First-principles data

r2SCAN gives an In atom (bonded to 6 O; 2.65 Å from the defect) at interstitial H (charge -1; as a hydroxyl; nearest metals Zn at 2.6 Å, In at 2.7 Å, In at 2.7 Å, In at 2.7 Å and In at 2.9 Å) in amorphous InGaZnO4 (cooled at 270 K/ps) (remark: not checked against measurements; a learned potential made the glass; it may ionize in a larger cell; metals trap two of the electrons, and in HSE06 such forms are almost never as stable as charge +1; without the cell's charged background, about 0.2 eV higher per unit of positive charge; with the core hole its sign may differ) an initial-state In 1s core-level shift (CLS) from the mean In binding energy in the defect-free film of -0.14 eV and an initial-state In 1s core-level binding energy shift relative to the same atom in the defect-free structure of 0.10 eV.